{"compound": "NiCu9", "space_group": "P-6m2", "system": "+2% uniaxial strain along [11-20], other dimensions held", "method": "GGA-PBEsol", "mean NN distance [angstrom]": 2.510, "shortest Ni nearest-neighbour distance [angstrom]": 2.494, "d_max from Ni to its first coordination shell [angstrom]": 2.554}
{"compound": "SnMgO2", "space_group": "P21/m", "system": "biaxially strained by -1.5% in the (001) plane, cell otherwise fixed", "method": "GGA-PBEsol", "mean NN distance [angstrom]": 2.025, "shortest Sn nearest-neighbour distance [angstrom]": 2.127, "d_max from Sn to its first coordination shell [angstrom]": 2.258}
{"compound": "Ge2ZrSiO6", "space_group": "Pmm2", "system": "using the Ge2ZrTiO6 cell parameters", "method": "GGA-PBEsol", "mean NN distance [angstrom]": 1.867, "average distance from the Si site to its first coordination shell [angstrom]": 1.612}
{"compound": "Mg6SeTe5", "space_group": "P3m1", "system": "applied [1-100]–[0001] shear of +1.8%", "method": "GGA-PBE", "mean NN distance [angstrom]": 2.753, "shortest Mg nearest-neighbour distance [angstrom]": 2.588, "d_max from Mg to its first coordination shell [angstrom]": 2.824}
{"compound": "GaAlPAs", "space_group": "Pmm2", "system": "+1% biaxial strain in the (001) plane, other dimensions held", "method": "GGA-PBEsol", "mean NN distance [angstrom]": 2.415, "shortest P nearest-neighbour distance [angstrom]": 2.395, "d_max from P to its first coordination shell [angstrom]": 2.397}
{"compound": "CaAl2S4", "system": "sheet", "method": "GGA-PBEsol", "mean NN distance [angstrom]": 2.296, "distance between the outermost atomic planes [angstrom]": 9.425, "lattice parameter a [angstrom]": 3.761, "mean distance d_avg of the 6 nearest atoms from the Ca site [angstrom]": 2.708}
{"compound": "GaAl4Sb5", "space_group": "Imm2", "system": "under uniaxial strain of +2% in the [010] direction, other dimensions fixed", "method": "GGA-PBEsol", "mean NN distance [angstrom]": 2.677, "shortest Al nearest-neighbour distance [angstrom]": 2.680, "d_max from Al to its first coordination shell [angstrom]": 2.697}
{"compound": "WS2", "system": "sheet", "method": "GGA-PBEsol", "mean NN distance [angstrom]": 2.408, "distance between the outermost atomic planes [angstrom]": 3.481, "lattice parameter a [angstrom]": 3.151, "cell length b [angstrom]": 5.658, "mean distance d_avg of the 3 nearest atoms from the S site [angstrom]": 2.432}
{"compound": "InGaAl2N4", "space_group": "I-4", "system": "under uniaxial strain of +2.4% in the [100] direction, other dimensions fixed", "method": "LDA", "mean NN distance [angstrom]": 1.933, "shortest In nearest-neighbour distance [angstrom]": 2.129, "d_max from In to its first coordination shell [angstrom]": 2.130}
{"compound": "PbZnTe2", "space_group": "R-3m", "system": "on the lattice of SnZnTe2", "method": "GGA-PBE", "mean NN distance [angstrom]": 2.971, "mean distance d_avg of the 6 nearest atoms from the Pb site [angstrom]": 3.199}
{"compound": "InGaN2", "space_group": "P3m1", "system": "using the InAlN2 cell parameters", "method": "LDA", "mean NN distance [angstrom]": 1.970, "mean distance d_avg of the 4 nearest atoms from the Ga site [angstrom]": 1.958}
{"compound": "Cd8S3Te5", "space_group": "P3m1", "system": "under uniaxial strain of +2% in the [0001] direction, other dimensions fixed", "method": "GGA-PBEsol", "mean NN distance [angstrom]": 2.667, "shortest Te nearest-neighbour distance [angstrom]": 2.783, "d_max from Te to its first coordination shell [angstrom]": 2.854}